{"compound": "pristine Cu(111)", "system": "surface Cu atom (bonded to 9 Cu, and to C and Co of the adsorbate; 0.1 Å above the adsorbate-free surface's top heavy atom) beside the adsorbed product of the step CoCp(CO)2 → Co(C5H5)(CO)* + CO*, θ = 1.14 nm⁻²", "method": "r2SCAN+rVV10", "remark": "not fully relaxed in its magnetic state; the product may have lower forms", "shortest Cu–Cu bond [Å]": 2.50, "max. Cu-Cu bond distance [Å]": 2.55, "r(Cu_surf–C_ads) [Å]": 2.09, "r(Cu_surf–Co_ads) [Å]": 2.46}